Cu2ZnGeTe2S2 (Fmm2)
functional: r2SCAN
heat of formation: -0.33 eV/atom

trigonal TlPbSbCl6 (P-31c)
functional: r2SCAN+rVV10 shifted to the HSE06 gap
n(E ⊥ c) at 589 nm: 2.15
refractive index for 589 nm light polarised parallel to the c-axis: 2.12